The reaction Hf* + 4 F* + 3 HCOOH(g) → Hf vacancy + HfF(HCOO)3(g) + 3 HF(g) at a top Hf atom (originally bonded to 5 F and 1 O) on amorphous HfO2 with 6.7 F/nm² (surface unit cell of 1.19 nm²) was studied in ωB97M-V//r2SCAN+rVV10 (remark: r2SCAN+rVV10 missed its lab check on which materials etch; one patch of a glass that a learned potential made; the surface is metastable, as it has a lower form), where its overall energy of reaction per atom etched equals 4.78 eV. The reaction La* + 3 Cl* + CH3COOH(g) → La vacancy + LaCl2(CH3COO)(g) + HCl(g) at a top La atom (originally bonded to 8 Cl) on LaCl3(10-10) slab (surface unit cell of 1.96 nm²) was studied in RPBE//r2SCAN+rVV10 (remark: r2SCAN+rVV10 missed its lab check on which materials etch), where its overall energy of reaction per atom etched equals 2.03 eV. Within r2SCAN+rVV10, the etch reaction CuCl2(s) + NMe3(g) → CuCl2(NMe3)(g) of bulk CuCl2 (space group C2/m) is found to have an overall energy of reaction per atom etched of 0.44 eV. Within rev-vdW-DF2//r2SCAN+rVV10, the reaction Al* + 3 F* + Zn(C2H5)2(g) → Al vacancy + AlF2(C2H5)(g) + ZnF(C2H5)(g) at a top Al atom (originally bonded to 5 F) on amorphous-phase AlF3 (surface unit cell of 1.39 nm²) (remark: r2SCAN+rVV10 missed its lab check on which materials etch; one site of one small amorphous model) is found to have an overall energy of reaction per atom etched of 4.18 eV. Within rev-vdW-DF2//r2SCAN+rVV10, the reaction Al* + 3 F* + 3 SiCl4(g) → Al vacancy + AlCl3(g) + 3 SiFCl3(g) at a top Al atom (originally bonded to 3 O and 3 F) on surface-fluorinated α-Al2O3(0001), 15.3 F nm⁻² (surface unit cell of 1.37 nm²) (remark: r2SCAN+rVV10 missed its lab check on which materials etch) is found to have an overall energy of reaction per atom etched of 3.29 eV. The etch reaction CaF2(s) + 2 Hacac(g) → Ca(acac)2(g) + 2 HF(g) of CaF2 bulk phase (space group Fm-3m) was studied in r2SCAN+rVV10, where its overall energy of reaction per atom etched equals 3.45 eV. Within ωB97M-V//r2SCAN+rVV10, the reaction Ga* + 3 F* + 2 SiCl4(g) → GaFCl2(g) + 2 SiFCl3(g) at the added Ga atom (originally bonded to 6 F) on GaF3(01-12) with a single GaF3 unit added (surface unit cell of 2.01 nm²) (remark: r2SCAN+rVV10 missed its lab check on which materials etch) is found to have an overall energy of reaction per atom etched of 0.94 eV. Within ωB97M-V//r2SCAN+rVV10, the reaction Hf* + 4 F* + 2 Hacac(g) → HfF2(acac)2(g) + 2 HF(g) at the added Hf atom (originally bonded to 6 F) on HfF4(100) with one added HfF4 unit (1.52 nm² cell) (remark: r2SCAN+rVV10 missed its lab check on which materials etch) is found to have an overall energy of reaction per atom etched of 1.41 eV. The etch reaction LaF3(s) + 2 HCl(g) → LaFCl2(g) + 2 HF(g) of LaF3 bulk phase (space group P-3c1) was studied in RPBE//r2SCAN+rVV10 (remark: only r2SCAN+rVV10 has a lab check's verdict), where its overall energy of reaction per atom etched equals 2.55 eV. Within r2SCAN+rVV10, the reaction Hf* + 4 F* + 3 HCl(g) → Hf vacancy + HfFCl3(g) + 3 HF(g) at a top Hf atom (originally bonded to already come out onto the surface, 6.3 Å from its site, and has 6 F) on fluorinated monoclinic HfO2(-111) surface at a F coverage of 18.3 nm⁻² (rebuilt surface, 1.31 nm² simulation cell) (remark: this method missed its lab check on which materials etch; the surface has many rebuilt forms, and lower ones may exist; the surface is metastable, as it has a lower form) is found to have an overall energy of reaction per atom etched of 3.41 eV. Within RPBE//r2SCAN+rVV10, the reaction Mg* + 2 Cl* + 2 H2(g) → Mg vacancy + MgH2(g) + 2 HCl(g) at a top Mg atom (originally bonded to 5 Cl) on MgCl2(10-14) slab (surface unit cell of 1.56 nm²) (remark: r2SCAN+rVV10 missed its lab check on which materials etch) is found to have an overall energy of reaction per atom etched of 5.57 eV. Within rev-vdW-DF2//r2SCAN+rVV10, the reaction Zr* + 4 F* + CH3OH(g) → Zr vacancy + ZrF3(OCH3)(g) + HF(g) at a top Zr atom (originally bonded to 6 F) on β-phase ZrF4(-111) (surface unit cell of 1.80 nm²) (remark: r2SCAN+rVV10 missed its lab check on which materials etch) is found to have an overall energy of reaction per atom etched of 2.37 eV.